Simulation summary

r²SCAN on r²SCAN+rVV10 geometries gives intact adsorbed CoCp(CO)2 on fluorinated (-111) facet of m-HfO<sub>2</sub> (θ_F = 18.3 nm⁻²) (coverage 0.76 × 10¹⁴ cm⁻²) (remark: the surface is metastable, as it has a lower form; a bond of the surface opens) a vacuum level with the adsorbate relative to that of the adsorbate-free surface of -0.88 eV.

r2SCAN gives an In atom (neighbours O at 2.05, 2.08, 2.16, 2.26 and 2.35 Å; nearest metal In at 3.18 Å; 2.38 Å from the defect) at an O vacancy (charge +2; the missing O was bonded to 2 In and 1 Ga; nearest metals In at 2.3 Å, In at 2.4 Å, Ga at 3.3 Å, In at 3.4 Å and In at 3.6 Å) in amorphous In-Ga mixed oxide with a molar In-to-Ga ratio of 1:1 (remark: not checked against measurements; a learned potential made the glass; without the cell's charged background, about 0.2 eV higher per unit of positive charge; with the core hole its sign may differ) an initial-state In 1s binding energy relative to the average for indium in the defect-free film of 0.75 eV and an initial-state In 1s core-level shift (CLS) from the same atom's binding energy in the pristine structure of 0.59 eV.

DD-PBE0 on r²SCAN geometries gives amorphous TiO<sub>2</sub> with one added Ge atom (defect charge +4, E<sub>F</sub> at mid-gap, mean over cells (lowest-energy site in each)) (remark: not checked against measurements; a learned potential made the glass) a solution energy relative to a free Ge atom of -7.18 eV.

DD-r²SCAN predicts that the Al<sub>In</sub>-Si<sub>In</sub> complex in bixbyite indium(III) oxide in Ia-3 (most favourable atomic arrangement for each defect charge) (remark: not checked against measurements) has a relaxation volume at charge +1, Fermi level at the top of the valence band of -17.7 Å³, a ΔV<sub>rel</sub> (q = +1, E<sub>F</sub> = E<sub>C</sub>) of -12.0 Å³, a biaxial strain coefficient of the defect formation energy ((001) plane, tensile positive), lowest value over all orientations, charge state +1, Fermi energy at the valence-band edge of 133 meV/%, a (dE_f/dε_∥)_max over orientations, (001) biaxial strain, tension positive, q = +1, E<sub>F</sub> = E<sub>VBM</sub> of 297 meV/%, a rate of change of the formation energy with uniaxial-stress tensile strain along [110], q = +1, Fermi energy at the valence band edge, lowest value over orientations of -17 meV/% and a formation energy change per unit tensile strain under [110] uniaxial stress, highest value over orientations, q = +1, E<sub>F</sub> at the valence band maximum of 144 meV/%.